Calculated properties

CaPb₄Se₅ in I4/m, constrained to the CaPb₄S₅ lattice / HSE06 / lowest photon energy hν with α ≥ 10 μm⁻¹: 1.972 eV / 589 nm reflectivity: 41.66 % / index of refraction n for 589 nm light: 4.510 / imaginary part of the refractive index at 589 nm: 0.751 / index of refraction n for 193 nm light: 1.349 / imaginary part of the refractive index at 193 nm: 1.985
Ge₂Zn₂STe₃ in P4/mmm / vdW-DF2 / density of states N(E) averaged over approximately E_F ± 0.2 eV: 0.388 states/eV per atom
VPd₅Te in P4/mmm, +1.5% axial strain along [001] at fixed cross-section / PBEsol+DMFT / maximum long-time d-shell magnetic moment in the paramagnetic phase: 2.141 μB / maximum instantaneous local moment of a d shell: 2.652 μB
TaMoSi₂C₄ in P3m1, under 6 GPa / SCAN / computed band gap: 0.00 eV
Zr6RuIn2 in P-62m / HSE06 / cell volume per atom: 21.9 Å³/atom
C₆H₆Cl₆FeO₉Ru₂ in P1̄, under 1.5 GPa / r²SCAN+SOC / net spin moment: 0.13 Bohr magnetons per atom
K₂BaSnI₆ in R3 / r2SCAN / cell volume per atom: 49.1 Å³/atom
AlSiO3 in P-31m, +1% uniaxial strain along [1-100] / SevenNet-l3i5+D3(BJ) (machine-learned potential) / strain energy per atom: 0.982 meV/atom / σ_uniaxial (tensile > 0): 2.834 GPa